DFT results

| formula | space group | system | functional | result |
|---|---|---|---|---|
| ordered Sn0.5Ge0.5S0.75Se1.25 | Pm, monoclinic | two-dimensional (2D) nanosheet, 1-layer-thick film | HSE06+D3 | mean nearest-neighbour (NN) spacing 2.498 Å; thickness between the outermost atoms 3.071 Å; cell length a 6.297 Å; unit-cell parameter b 7.272 Å |
| Al4ScTa | F-43m, cubic | Sc-site Hf, 1 out of 4 | r²SCAN+rVV10+SOC | electronic DOS in a window of about ±0.4 eV centered on the Fermi energy 0.311 states/eV per atom |
| orthorhombic SrSnO3 | Pnma | Ca substituting for Sr, 1 in 8 | DFT-r2SCAN | substitution energy E_sub 0.13 eV |
| Ca2Pd3Sb2(1 0 0) surface | C2/m, monoclinic | 5.0 Å slab | PET-MAD-S 1.6 (machine-learned potential) | surface energy per unit area 0.76 J m-2 |